Within B1WC, barium dititanate (space group Pnma, No. 62) (-0.8% uniaxial strain along [010]) is found to have a computed direct band gap of 4.528 eV.
AlGaTeSSe (space group Pc, No. 7) was studied in BLYP+D3(BJ), where its computed direct band gap equals 2.064 eV.
Within r2SCAN0, Li2HgSiSe4 (space group I-42m) is found to have a computed direct band gap of 3.247 eV.
Within LDA, GaSeTe (space group P1, No. 1) is found to have a computed direct band gap of 0.503 eV.
LiTaOsSn (space group F-43m, No. 216) was studied in HSE06, where its computed direct band gap equals 2.189 eV and its mh* (harmonic average over directions) equals 0.459 m0.
BaYLiSe3 (space group P21/m, No. 11) was studied in B1WC, where its computed direct band gap equals 2.315 eV.
CrO2Cl2 (space group P21, No. 4) (at 0.5 GPa) was studied in LC-ωPBE, where its computed direct band gap equals 8.996 eV.
Within B3LYP, sodium lanthanum titanate (space group P4/mmm, No. 123) (at 5 GPa) is found to have a computed direct band gap of 3.974 eV.